HfZrSe4, neutral Hf vacancy in a sheet, 24-atom cell by r2SCAN (remark: doubtful: the moment doesn't fit the electron count, so bands are partly filled on this k-mesh) => net spin magnetic moment per cell 0.505 μB, maximum local spin moment 0.138 μB
AlTi₂C MAX phase, neutral aluminum antisite on the titanium site (Al_Ti), 32-atom simulation cell, with respect to the elemental phases by PBE => ΔE_f 1.8 eV
(001) baddeleyite-type HfO₂ surface, 5.3 Å thick by HSE06@PBE => ionisation energy 8.3 eV
RuCo [P2/m], (001) surface, 19.1 Å film by PBE => calculated E_g 0.0 eV
rhombohedral Zr₃Ge₃N₈ [#146], neutral germanium vacancy (V_Ge), 28-atom simulation cell, with respect to the elemental phases by PET-OMat-S (machine-learned potential) => ΔE_f 6.2 eV
Ga2AlP3 [I-4m2], (100) surface, 3.9 Å film by PBEsol => calculated E_g 2.0 eV
trigonal ordered Zn₂Ge₀.₅Si₀.₅O₄ [#156], nitrogen substituting for oxygen (N_O) (site 3 of 4), 1 out of 16 by PBEsol => lattice parameter a 5.966 angstrom, c-axis length 4.959 angstrom, average nearest-neighbor distance at the doped site 1.723 angstrom, volumetric strain based on volume per atom -0.230 %
tetragonal Sn₅Na [#113], cadmium substituting for tin (Cd_Sn) (5-fold site), 5% Cd doping by PBEsol => lattice parameter a 6.229 angstrom, c-axis length 9.026 angstrom, average of the 5 shortest interatomic distances from the doping site 2.850 angstrom, volumetric strain based on volume per atom 0.785 %
AuCuSn2 [P-6m2], (11-20) surface, 8.5 Å film by r2SCAN (remark: doubtful: it includes the strain energy of another functional's geometry) => γ_surf 0.8 J/m^2
(101̄0) wurtzite MgTe surface [#186], 4.0 Å thick by HSE06@PBE => EA 2.7 eV
monoclinic AlSc₂N₃ [#12] by PET-OMat-S (machine-learned potential) => atomic volume 11 A^3/atom
trigonal WTaS₄ [#164], neutral tungsten vacancy (V_W), 36-atom simulation cell, with respect to the elemental phases by MACE-MPA-0 (machine-learned potential) (remark: doubtful: it includes the strain energy of another functional's geometry) => ΔE_f 4.8 eV